Compound & Space group & Theory & Mean plasma frequency [eV] \\
\hline
Sc$_{2}$Zn$_{3}$ & I4/mmm, #139 & r2SCAN, from the Fermi surface & 3.87 \\
Chevrel-phase Mo$_{3}$Te$_{4}$ & - & r2SCAN+rVV10, from the Fermi surface & 1.16 \\
La5IrS4 & I4/m & r2SCAN, from the Fermi surface & 2.23 \\
Pt$_{3}$Au & Pm-3m, #221 & r2SCAN, from the Fermi surface & 6.89 \\
CaCuSn & Imm2, #44 & r2SCAN, from the Fermi surface & 3.11 \\
Na$_{6}$GaGe$_{2}$ & C2/m, #12 & r2SCAN+rVV10, from the Fermi surface & 3.54 \\
Ni$_{2}$BeSi & Fm-3m, #225 & r2SCAN, from the Fermi surface & 7.58 \\
SrZnGe & P-6m2, #187 & r2SCAN, from the Fermi surface & 2.71 \\
Sc2RuIn & Fm-3m & r2SCAN, from the Fermi surface & 4.50 \\
rock salt yttrium monosulfide & Fm-3m, #225 & r2SCAN, from the Fermi surface & 6.93 \\
Ti$_{4}$GaC$_{3}$ MAX phase & - & r2SCAN, from the Fermi surface & 3.13 \\
Hf$_{4}$BN$_{3}$ & Pm-3m, #221 & r2SCAN, from the Fermi surface & 5.73 \\